Computed values

Crystal, System, Functional, Remark, Binding energy offset of the aluminum 2p3/2 photoemission peak from the substrate's own peak [eV], Initial-state component of the Al 2p3/2 binding energy shift with respect to the substrate line [eV], Final-state (screening) contribution to the Al 2p3/2 binding energy shift from the substrate line [eV]
pristine surface of amorphous Al2O3, "surface Al atom (bonded to 3 O, and to Cl of the adsorbate; 0.3 Å below the adsorbate-free surface's top heavy atom) beside intact adsorbed SiH2Cl2, adsorbed at a surface density of 0.90 × 10¹⁴ per cm²", r2SCAN ΔSCF on r2SCAN+rVV10 geometries, "its lab check passed, but had no case like this; one small patch, and a learned potential made the glass; at best metastable, as a reacted form is lower", -0.32, -0.59, 0.27